Computed values

PBEsol+DMFT gives the V_Rh⁰ defect (8-fold site) in Mg₄Rh₃Ni [R-3m] (32-atom host supercell) a largest lasting moment of a d shell in the paramagnet of 0.366 μB and a largest instantaneous moment of a d shell of 0.972 μB.
PBEsol+DMFT predicts that Ag₂CuVTe₄ [P-42m] has a largest lasting moment of a d shell in the paramagnet of 0.124 μB and a largest instantaneous moment of a d shell of 1.871 μB.
PBEsol+DMFT predicts that a 2D slab of Cu₂CrSe₄ has a largest lasting moment of a d shell in the paramagnet of 0.000 μB and a largest instantaneous moment of a d shell of 1.863 μB.
PBEsol+DMFT gives the Hf_Mn defect in MnGaGe [P4/nmm] (sublattice concentration 1/8) a largest lasting moment of a d shell in the paramagnet of 2.582 μB and a largest instantaneous moment of a d shell of 3.005 μB.
PBEsol+DMFT predicts that BaCoO₃ (barium cobaltite) [Cmcm] has a largest lasting moment of a d shell in the paramagnet of 1.110 μB, a largest instantaneous moment of a d shell of 1.684 μB and a mass enhancement of the quasiparticles of 4.019.
PBEsol+DMFT gives the Cr_Ti⁰ defect (site 4 of 4) in Ti₄Cr₂C₃N₃ [P3m1] (48-atom host supercell) a largest lasting moment of a d shell in the paramagnet of 2.450 μB and a largest instantaneous moment of a d shell of 2.798 μB.
PBEsol+DMFT predicts that Nb2CoSi2 [C2/m] has a largest lasting moment of a d shell in the paramagnet of 0.149 μB, a largest instantaneous moment of a d shell of 1.732 μB and a mass enhancement of the quasiparticles of 1.215.
PBEsol+DMFT gives Ru substituting for Al in 2H-CuAlO2 [P63/mmc] (12.5% Ru) a largest lasting moment of a d shell in the paramagnet of 0.914 μB and a largest instantaneous moment of a d shell of 1.348 μB.
PBEsol+DMFT gives the F_P defect in MoP (molybdenum phosphide) [P3m1] (sublattice concentration 1/18) a largest lasting moment of a d shell in the paramagnet of 0.147 μB and a largest instantaneous moment of a d shell of 1.752 μB.
PBEsol+DMFT gives a (11-20) slab of Co₃NiAl₃ [R3m] (d_slab = 4.0 Å) a largest lasting moment of a d shell in the paramagnet of 1.300 μB, a largest instantaneous moment of a d shell of 1.724 μB and a mass enhancement of the quasiparticles of 3.415.
PBEsol+DMFT predicts that V2MnOs [P4/mmm] has a largest lasting moment of a d shell in the paramagnet of 0.236 μB, a largest instantaneous moment of a d shell of 1.872 μB and a mass enhancement of the quasiparticles of 1.262.
PBEsol+DMFT gives a (110) slab of Ru₂IrSi₃ [P4/mmm] (d_slab = 4.2 Å) a largest lasting moment of a d shell in the paramagnet of 0.112 μB, a largest instantaneous moment of a d shell of 1.446 μB and a mass enhancement of the quasiparticles of 1.129.